DFT results

| Crystal | System | Method | Remark | Result |
|---|---|---|---|---|
| wurtzite GaN with B on 2.08% of the cation sites | stress-free, one quasi-random Ga47BN48 cell, uniform polarization reversal through the layered hexagonal structure | GGA-PBEsol | not checked against measurements | switching barrier 460.6 meV per formula unit; energy of the reversed state relative to the start, with the dopants left in place 0.0 meV per formula unit |
| dissociation of adsorbed CH2CHCCH into adsorbed CH2CHCC and H on Ru(10-15) | - | harmonic transition-state theory on r2SCAN+rVV10//rev-vdW-DF2 | the same calculation in rev-vdW-DF2 missed its lab check on barriers | log10 of the forward rate constant in s⁻¹ (200 °C) 12.0; log10 of the forward rate constant in s⁻¹ (300 °C) 12.2; log10 of the forward rate constant in s⁻¹ (400 °C) 12.4; log10 of the backward rate constant in s⁻¹ (300 °C, per site at unit coverages) 6.6; log10 of the reaction probability per collision from the gas (300 °C) 0.0 |